DFT results

1. MnRhAl in P4/mmm, tetragonal: DFT-r2SCAN energy of formation -0.71 eV per atom
2. CoF<sub>4</sub> in R-3m, rhombohedral: r2SCAN+U energy of formation -1.67 eV per atom
3. Be<sub>3</sub>Sb<sub>2</sub>P<sub>4</sub> in P2<sub>1</sub>/c, monoclinic: r2SCAN+rVV10 energy of formation -0.22 eV per atom
4. ZnScO in P2<sub>1</sub>/c, monoclinic: DFT-r2SCAN energy of formation -2.23 eV per atom